Ag2HgBr4 in P-42m
functional: TASK
theoretical TASK band gap indirectness (E$_{dir}$ − E$_{g}$): 0.00 eV

W(PO4)N in Cc
functional: TASK
theoretical TASK band gap indirectness (E$_{dir}$ − E$_{g}$): 0.08 eV